{"formula": "Ti2NbV3N6", "sg": "No. 146", "xc": "PET-OMat-S (machine-learned potential)", "G_VRH [GPa]": 169.0, "VRH Young's modulus [GPa]": 422.0, "elastic constant C11 [GPa]": 446.4, "elastic constant C12 [GPa]": 129.0, "elastic constant C13 [GPa]": 202.8, "elastic constant C33 [GPa]": 614.7}
{"formula": "MgLu2SnO6", "sg": "R-3", "xc": "SevenNet-0 (machine-learned potential)", "G_VRH [GPa]": 61.54, "VRH Young's modulus [GPa]": 154.6, "elastic constant C11 [GPa]": 227.9, "elastic constant C12 [GPa]": 95.68, "elastic constant C13 [GPa]": 46.89, "elastic constant C33 [GPa]": 150.9}
{"formula": "Hf2TiSiO8", "sg": "No. 119", "xc": "r2SCAN", "G_VRH [GPa]": 83.58, "VRH Young's modulus [GPa]": 223.5, "highest Gamma-point phonon wavenumber of the calculated cell [cm⁻¹]": 974.7, "excess enthalpy over a mechanical mixture of I41/amd HfSiO4 and I41/amd HfTiO4 [meV/atom]": 11.80, "Poisson's ratio (Voigt–Reuss–Hill average)": 0.337, "longitudinal sound speed in the polycrystalline material [km/s]": 7.059}
{"formula": "ordered In0.8Al0.2As", "sg": "No. 82", "xc": "PET-OMat-S (machine-learned potential)", "G_VRH [GPa]": 28.07, "VRH Young's modulus [GPa]": 71.19, "elastic constant C11 [GPa]": 82.57, "elastic constant C12 [GPa]": 32.23, "elastic constant C13 [GPa]": 38.73, "elastic constant C33 [GPa]": 76.23}
{"formula": "V3W2", "sg": "No. 139", "xc": "PET-OMat-S (machine-learned potential)", "G_VRH [GPa]": 46.96, "VRH Young's modulus [GPa]": 131.5, "elastic constant C11 [GPa]": 317.4, "elastic constant C12 [GPa]": 165.5, "elastic constant C13 [GPa]": 170.2, "elastic constant C33 [GPa]": 321.4}
{"formula": "Zr2VC3", "sg": "P4/mmm", "xc": "PET-OMat-S (machine-learned potential)", "G_VRH [GPa]": 159.5, "VRH Young's modulus [GPa]": 387.2, "elastic constant C11 [GPa]": 433.0, "elastic constant C12 [GPa]": 139.8, "elastic constant C13 [GPa]": 97.95, "elastic constant C33 [GPa]": 488.9}
{"formula": "AuNi2Sn", "sg": "P4/mmm", "xc": "PET-OMat-S (machine-learned potential)", "G_VRH [GPa]": 42.29, "VRH Young's modulus [GPa]": 115.6, "elastic constant C11 [GPa]": 209.5, "elastic constant C12 [GPa]": 94.90, "elastic constant C13 [GPa]": 131.2, "elastic constant C33 [GPa]": 171.2}
{"formula": "Ga6NP4As", "sg": "R3", "xc": "GFN1-xTB (tight binding)", "G_VRH [GPa]": 37.65, "VRH Young's modulus [GPa]": 95.42, "elastic constant C11 [GPa]": 123.9, "elastic constant C12 [GPa]": 47.62, "elastic constant C13 [GPa]": 32.26, "elastic constant C33 [GPa]": 143.2}
{"formula": "TiPt6Pd", "sg": "No. 123", "xc": "EAM (force field)", "G_VRH [GPa]": 56.11, "VRH Young's modulus [GPa]": 156.7, "elastic constant C11 [GPa]": 338.0, "elastic constant C12 [GPa]": 194.0, "elastic constant C13 [GPa]": 227.0, "elastic constant C33 [GPa]": 301.8}
{"formula": "In2AlAs2Sb", "sg": "No. 156", "xc": "PBEsol", "G_VRH [GPa]": 25.79, "VRH Young's modulus [GPa]": 66.70, "elastic constant C11 [GPa]": 90.55, "elastic constant C12 [GPa]": 36.67, "elastic constant C13 [GPa]": 31.36, "elastic constant C33 [GPa]": 103.7}
{"formula": "Li2H4O2BrI", "sg": "No. 25", "xc": "LDA", "G_VRH [GPa]": 13.81, "VRH Young's modulus [GPa]": 35.78, "Poisson's ratio (Voigt–Reuss–Hill average)": 0.295, "longitudinal sound speed in the polycrystalline material [km/s]": 3.784, "isotropic aggregate VS [km/s]": 2.040}
{"formula": "RbLiWO4", "sg": "No. 82", "xc": "PBEsol", "G_VRH [GPa]": 10.72, "VRH Young's modulus [GPa]": 27.46, "elastic constant C11 [GPa]": 49.02, "elastic constant C12 [GPa]": 12.84, "elastic constant C13 [GPa]": 13.25}